Simulation summary

Crystal, Symmetry, System, Method, Remark, Result
tetragonal Al2CO, P-4m2, "neutral V_O, simulation box of 32 atoms", evGW0@r2SCAN, -, calculated widest gap near the Fermi level 2.141 eV; calculated gap between filled and empty levels 2.141 eV
2H-NbSe2, P63/mmc, -, PBEsol+DMFT, -, largest lasting moment of a d shell in the paramagnet 0.288 μB; largest instantaneous moment of a d shell 1.714 μB
rhombohedral La6UO12, R-3, "neutral H_i, relative to the pure elements, supercell of 38 atoms", DFT (r2SCAN), -, formation energy 0.02 eV
(010)-oriented monoclinic NiCu2Al2 surface, Cm, 7.1 Å thick film, WC, -, work function 4.28 eV
tetragonal V6MnCo, P4/mmm, "neutral Mn_Co, simulation box of 32 atoms", DFT (r2SCAN), -, mean outward shift of the defect site's first shell of neighbours -0.016 Å; largest shift of a host atom 0.016 Å
orthorhombic Li3PS4, Pmn21, "Br_S (site 2 of 3), 1-in-16 replacement", r2SCAN+D3(BJ)-ATM, -, calculated widest gap near the Fermi level 1.101 eV; calculated gap between filled and empty levels 1.101 eV
triclinic Hf2PdS6, P-1, -, DFT-PBEsol, -, volume 20.2 Å³/atom
W5Si3, C2/c, "Re substituting for W (6-fold site), 1 in 20", DFT-PBEsol, -, density of states within about 0.4 eV of the Fermi level 0.610 states/eV per atom
3R-LaCuO2, -, "Cd_La, 1-in-8 replacement", PBEsol+U, -, net spin moment of the cell 1 μB; largest spin moment on one atom 0.078 μB
Tl2Se5, C2/m, -, hybrid DFT (HSE06), -, calculated smallest direct gap 1.005 eV
tetragonal Ta2Pd9Ni, P4/mmm, "neutral Ni_Ta, relative to the pure elements, supercell of 48 atoms", optPBE-vdW, doubtful: it includes the strain energy of another functional's geometry, formation energy 1.29 eV
(110)-oriented tetragonal Hf2AgCu surface, P4mm, 11.7 Å thick film, MACE-MPA-0 (machine-learned potential), -, surface energy 1.56 J/m2
tetragonal Sr2YAg2, P4/mbm, "Cd_Ag, 1-in-12 replacement", hybrid DFT (HSE06), doubtful: it includes the strain energy of another functional's geometry, substitution energy 0.04 eV
Co2PtAl3, -, "(110)-oriented film, ~8 Å thick, indexed on the ordered crystal's axes, outermost Al replaced by Ga", hybrid DFT (HSE06), -, density of states within about 0.2 eV of the Fermi level 0.329 states/eV per atom; spin polarisation near the Fermi level -1.36 %; largest spin moment on one atom 1.816 μB
RuPt5Pd4, P4/mmm, "(110) surface, 3.9 Å film", hybrid DFT (HSE06), -, density of states within about 0.2 eV of the Fermi level 0.824 states/eV per atom
(010)-oriented orthorhombic FrZnI3 surface, Cmc21, 22.1 Å thick film, DFT (r2SCAN), -, surface energy 0.07 J/m2